Simulation summary

Q: What does r2SCAN give for K2CdZn2S4 [C2/m]?
A: The CBM effective mass is 0.29 m0.